DFT results

r2SCAN+rVV10 run on BSF (P21), no spin finished: formation energy = -1.54 eV/atom
r2SCAN+U run on Nb2VO5 (P21) finished: formation energy = -2.71 eV/atom
r2SCAN run on Sr2LaSi (Pnma) finished: theoretical band gap Eg = 0.00 eV
r2SCAN run on ordered In0.2Al0.8N (P21), (102) face finished: surface energy σ = 2.14 J/m^2